First-principles data

Formula & System & Functional & Remark & C_Q(⁷¹Ga) [MHz] \\
\hline
amorphous InGaZnO$_{4}$ quenched at 270 K/ps & Ga atom (bonded to 4 O at 1.83 to 1.86 Å), quenched structure 8, no defects & r2SCAN with semicore states & such values missed their lab check; a learned potential made the glass & -20.8 \\